crystal & symmetry & system & method & remark & result \\
\hline
Ir & Fm-3m & free-standing 0.45 nm diameter [110] nanowire, 3 atoms per repeat & PBEsol on rescaled r2SCAN geometries & the relaxation wasn't fully converged; functionals differ widely on its moments & N(E$_F$) 2.44 states/(eV atom) \\
amorphous SiO2 with 4.1 OH per nm² & - & reaction O-H* + HfI4 → O-HfI3* + HI at a full inhibitor layer of acetic acid (bound by AcOH + OH* → C2H3O2* + H2O; 3.4 per nm²), 1.45 nm² cell, gas at 10 Pa & transition-state theory on optB88-vdW//r2SCAN+rVV10 & not checked against measurements; a higher saddle may lie on the way; an unconfirmed saddle; one patch of a glass that a learned potential made; the slab has a lower form; with estimated vibrations & Arrhenius activation energy for reaction from the adsorbed state (250 °C) 0.79 eV; log10 of the rate constant from the adsorbed state in s⁻¹ at 250 °C 5.5; log10(k_−1/s⁻¹) for the reverse step at 250 °C 8.2; decadic logarithm of the reaction probability per incident molecule at 250 °C 0.0 \\
copper at the coincidence-lattice interface of molybdenum (110) with the oxygen-terminated (0001) face of α-quartz SiO$_2$ & - & optimal segregation site, A = 1.19 nm² per solute, coincidence lattice of 17:6 surface meshes, azimuthal rotation 4.7°, SiO$_2$ strained by -0.9% and -4.3% & r2SCAN & an idealized interface, with no sites tried inside the SiO2; the partner has distorted & minimum Cu-Mo distance from the solute 2.50 Å; minimum Cu-O distance from the solute 3.26 Å; Bader charge of solute Cu -0.29 e; Voronoi volume of the Cu solute 16.7 Å^3 \\
coherent epitaxial Ru film on Ir(100) & - & - & r2SCAN+rVV10 & this method missed its lab check on wetting & formation energy per atom of monolayer 1 relative to the unstrained bulk metal (negative = wetting) 0.16 eV; film growth energy per atom for monolayer 2, referenced to the relaxed bulk metal 0.03 eV; film growth energy per atom for monolayer 3, referenced to the relaxed bulk metal 0.14 eV; formation energy of the first monolayer per unit area, from the bulk metal and the bare substrate 0.36 J/m2; adsorption energy per atom of the first monolayer, free-atom reference (positive = exothermic) 6.51 eV; burial energy per atom of the first monolayer, below the substrate's top layer -0.31 eV \\